Calculated properties

compound, space group, system, functional, remark, result
"indium zinc oxide (amorphous, 1 In per 1 Zn)", -, "O atom (bonded to 4 Zn at 1.94 to 1.97 Å), defect-free, quenched sample 1", HSE06 on r2SCAN geometries, such values missed their lab check; a learned potential made the glass, C_Q(¹⁷O) 2.00 MHz
an O vacancy near the interface of amorphous Hf0.5Zr0.5O2 on amorphous SiO2, -, "0.3 Å into the amorphous Hf0.5Zr0.5O2 from interface 1, at a site bonded to 1 Si + 1 Zr", HSE, one site in one model; a metastable level; this method missed its lab check, "unrelaxed trap level (+1 → 0, initial-state geometry) above the valence band top of amorphous Hf₀.₅Zr₀.₅O₂ 4.17 eV; E_relax after vertical transition (+1 → 0) 1.74 eV; unrelaxed trap level (0 → +1, initial-state geometry) above the valence band top of amorphous Hf₀.₅Zr₀.₅O₂ 0.88 eV; E_relax after vertical transition (0 → +1) 1.55 eV; mass-weighted distortion ΔQ (+1/0) 4.2 amu^½ Å"
gas-phase ion-pair formation e⁻ + ZrCl2(NEt2) → ZrCl(NEt2)⁺ (rearranged) + Cl⁻ + e⁻, -, -, B2GP-PLYP-D3(BJ)//ωB97X-D3(BJ), not checked against measurements, "E_th (thermochemical, 0 K) 7.64 eV"
acid-mediated hydrolysis of the boron–fluorine bond of the [B(OH)₂F–F]⁻ ion by H₃O⁺ in aqueous medium, -, "3 further explicit waters, etchant at 1 mol/L, dissociative path", LC-ωPBE-D3(BJ)/SMD//B3LYP-D4, this method missed its lab check, "overall free-energy barrier ΔG‡ (25 °C, largest climb from the reactants or any earlier minimum) 57.0 kJ mol⁻¹; log10 of the pseudo-first-order Eyring rate constant per bond in s⁻¹ at 25 °C and 1 mol/L etchant 2.8"
"Ge(001)-(2×1):H surface, apart from the reacting sites", -, "reaction NH3(g) → NH2* + H* (dissociative adsorption) at the two atoms of one dimer (bare Ge and bare Ge), 2.56 nm² cell", r2SCAN+rVV10, not checked against measurements, adsorption energy before reaction (negative if bound) -1.13 eV; E(product) − E(separated reactants) -1.15 eV
4-atom In cluster on the TiN(111) surface terminated with a monolayer of O substituting for the next N layer, -, lowest heaped or upright form, r2SCAN+rVV10, an idealized termination, "minimum In-In interatomic distance in the cluster 3.15 angstrom; nearest-neighbour distance to surface O 2.23 angstrom; net Bader charge of the cluster 2.86 e; net spin magnetisation of the cluster by Hirshfeld partitioning 0.0 μ_B; E_adh (vs. isolated cluster at its as-adsorbed geometry, positive if bound) 4.64 eV"
In2O3 (Ia-3) with La on 6.25% of the In sites (1.9×10²¹ cm⁻³), -, "periodic array of neutral dopants, site beside 6 O, at the undoped r2SCAN lattice, site symmetry 2, no spin-orbit coupling", TASK on r2SCAN geometries, "the same calculation in HSE06 missed its lab check; another form is close in energy, and other methods may prefer it; other states lie between the host-like edges", calculated doping-induced band gap change between the host-like band edges 0.295 eV
interstitial H near the SiO₂/GaN interfaces on both polar faces, -, "3.4 Å into the amorphous SiO2 from interface 2, the N face, (000-1), of GaN against SiO2, bonded to 1 O at charge +1, bonded to 1 Ga at charge -1, Fermi level at the VBM of GaN, against H2 molecules", HSE, one site in one model; includes a wider rearrangement of the stack; not checked against measurements, ΔH_f (q = -1) 3.42 eV
"water molecule taken up intact or as two OH groups by an amorphous oxide of indium, gallium and zinc in the atomic ratio 1:3:2", -, "mean over sites beside voids, Fermi level at the conduction band minimum, against water vapour", DD-PBE0, "a learned potential made the glass; not checked against measurements, and a related check on crystals missed; without dispersion", "formation energy (charge 0, as two hydroxyls) -0.80 eV; formation energy (charge 0, as a whole molecule) -0.30 eV"
gaseous Zr(NCO)(OMe)3⁻, -, "doublet, anion of: (isocyanato)trimethoxozirconium", ωB97X-D3(BJ), -, distance between the zirconium and nitrogen atoms 2.218 angstrom; smallest zirconium–oxygen internuclear separation (central atom to ligand) 1.982 angstrom; longest Zr(center)–O(ligand) distance 2.005 angstrom; N-Zr-O bond angle (min.) 87 deg; widest angle at zirconium between Zr–N and Zr–O bonds 153 deg; smallest oxygen–zirconium–oxygen angle 100 deg
tetragonal Ta₂Si (ditantalum silicide), "I4/mcm, tetragonal", off-center O on the Si site, LAK + defect scattering theory, not checked against measurements; spin-orbit coupling would change it, isotropic average of the dilute-limit defect resistivity per at.% 31.6 μΩ cm per at.%
Ba-doped polar orthorhombic ZrO₂ (Pca2₁) with Ba on 3.12% of cation sites and charge-compensating vacancies on 1.56% of O sites, -, "clamped to the polar phase's (001) plane at +2% biaxial strain, in its own lowest orientation, one quasi-random Zr31BaO63 cell", r2SCAN+rVV10, -, "Q_Bader(Ba), mean 1.54 e; Q_Bader(Zr), mean 2.68 e; Q_Bader(O), mean -1.34 e"